α-PbO2-type GeO2 in Pbcn, #60, (100) facet, 8.8 Å slab; revPBE; electron affinity 6.5 eV
Na2Li2TeSe in R3m, #160, (11-20) facet, 7.1 Å slab; PBEsol; electron affinity 2.4 eV